Calculated properties

We ran TPSSh on In4Al2P2Sb3As (space group Pm) (remark: doubtful: it includes the strain energy of another functional's geometry) and found that its mixing enthalpy with respect to Pm In2AlPAs2 and Pm In2AlPSb2 is 4.050 meV atom⁻¹.
When In2AlPSbAs (space group Pm) is calculated with GGA-PBEsol, the mixing enthalpy with respect to Pm In2AlPAs2 and Pm In2AlPSb2 is 3.950 meV atom⁻¹.